DFT results

Calculations on NbReS$_{2}$Se$_{2}$ (P3m1) with DFT (LDA) yield a calculated energy band gap of 0.00 eV.